PBEsol + Landauer transport run on F at the Σ13 (431)[-111] symmetric tilt grain boundary in bcc Mo, interstitial, 0.99 solute atoms per nm² (remark: the same calculation in r2SCAN missed its lab check on pure metals' clean boundaries; may not be converged) finished: specific resistance added to the clean boundary's = 0.066 fΩ m², specific resistance = 0.836 fΩ m², mean electron reflection probability = 50.7 %, Landauer conductance per area = 0.6058 ×10¹⁵ S/m²